Simulation summary

At the r2SCAN+rVV10 level, a fcc Pt(111)/rhombohedral ZnPdF6(01-12) stack (remark: this method failed a lab check: work of separation) shows a work of separation of 0.800 J/m².
At the r2SCAN+rVV10 level, the MgO(110)/Cu(001) interface (remark: this method failed a lab check: a work of adhesion's change between two substrates) shows a work of separation of 1.83 J/m², a work of adhesion (at most twice the metal's surface energy) of 1.83 J/m² and a contact angle of 95.4 degrees. As measured, Cu on MgO has a work of adhesion of 1.92 J/m² ((100) face, 298 K, solid 7 ML Cu film, roughness factor taken as 1.14, adsorption calorimetry).